DFT results

TiZr<sub>2</sub>HfO<sub>8</sub> (I-4, No. 82) (ε<sub>biax</sub> = +1.5% in the (110) plane) was studied in DFT-PBE, where its calculated VBM–CBM gap equals 3.30 eV.

Within DFT-PBE, IrCo<sub>2</sub>RuSi<sub>8</sub> (Pmmm, No. 47) is found to have a calculated VBM–CBM gap of 0.00 eV.

Experiment gives unstrained HfSiO4 (amorphous) a band gap of 6.0 eV. Within r2SCAN+rVV10, HfSiO<sub>4</sub> (P-6m2, No. 187) (biaxially strained by -4.5% in the (0001) plane, cell otherwise fixed) is found to have a calculated VBM–CBM gap of 5.03 eV.

Within WC, LiAlS2 (P3m1) (-1.5% biaxial strain in the (0001) plane) is found to have a calculated VBM–CBM gap of 1.53 eV.

Within PBE+U, LiNiVO4 (Cmcm) (+5.4% shear strain between [010] and [100]) is found to have a calculated VBM–CBM gap of 2.86 eV.

InNaCl<sub>4</sub> (R-3m, No. 166) was studied in DFT-PBE, where its calculated VBM–CBM gap equals 1.82 eV.

In the lab, SnO2 (P42/mnm) shows a band gap of 3.7 eV (rutile, 0 K). Within DFT-PBE, rutile SnO2 (P42/mnm) is found to have a calculated VBM–CBM gap of 0.63 eV.

Within PBE+D3(BJ), Al4TeSeS2 (#156) is found to have a calculated VBM–CBM gap of 0.30 eV.

Within optB88-vdW, TiZrSr<sub>2</sub>O<sub>6</sub> (I4/m, No. 87) (ε<sub>biax</sub> = +1.5% in the (001) plane) is found to have a calculated VBM–CBM gap of 2.51 eV.

SnSi7 (P-43m) was studied in DFT-r2SCAN, where its calculated VBM–CBM gap equals 0.39 eV.

Within WC, CuNaO<sub>2</sub> (P4/mmm, No. 123) is found to have a calculated VBM–CBM gap of 0.00 eV.

CsCl-type ZrCu was studied in DFT-PBEsol, where its calculated VBM–CBM gap equals 0.00 eV.

ZnNa<sub>2</sub>Si<sub>2</sub>O<sub>6</sub> (Fdd2, No. 43) was studied in DFT-PBE, where its calculated VBM–CBM gap equals 3.87 eV.

AlBiLa<sub>2</sub>O<sub>6</sub> (P-6m2, No. 187) was studied in HSE06@PBE, where its calculated VBM–CBM gap equals 3.21 eV.

Pb3Zr2O7 (I4/mmm) was studied in r2SCAN+rVV10, where its calculated VBM–CBM gap equals 2.42 eV.

Mo2SSe3 (Pmn21) (-0.8% biaxial strain in the (001) plane) was studied in DFT-HSE06, where its calculated VBM–CBM gap equals 1.38 eV.

PdGeAs (F-43m, No. 216) (at the lattice parameters of NiGeAs) was studied in DFT-PBE, where its calculated VBM–CBM gap equals 0.00 eV.

Within DFT-PBEsol, H<sub>2</sub>MnFeO<sub>4</sub> (Pmc2<sub>1</sub>, No. 26) is found to have a calculated VBM–CBM gap of 0.00 eV.

ZrAl<sub>2</sub>BaO<sub>6</sub> (P4/mmm, No. 123) was studied in DFT-HSE06, where its calculated VBM–CBM gap equals 2.98 eV.

Within DFT-PBEsol, WPO<sub>5</sub> (Pnma, No. 62) ([010] axis strained by +2%, remaining dimensions unchanged) is found to have a calculated VBM–CBM gap of 0.00 eV.

In the lab, HfO2 (phase not stated) at ambient pressure shows a band gap of 5.8 eV. anatase HfO2 (I41/amd) (at 9 GPa) was studied in DFT-PBEsol, where its calculated VBM–CBM gap equals 4.40 eV.

VAlC<sub>2</sub> (P3m1, No. 156) (ε<sub>biax</sub> = +1% in the (0001) plane) was studied in TPSS, where its calculated VBM–CBM gap equals 0.00 eV.

Within DFT-PBE, ordered Hf<sub>0.75</sub>Zr<sub>0.25</sub>N (Imm2, No. 44) ([010] axis strained uniaxially by +2%) is found to have a calculated VBM–CBM gap of 0.00 eV.

Nb<sub>2</sub>ScYO<sub>8</sub> (P2, No. 3) (biaxially strained by +1.5% in the (001) plane, cell otherwise fixed) was studied in DFT-PBEsol, where its calculated VBM–CBM gap equals 3.43 eV.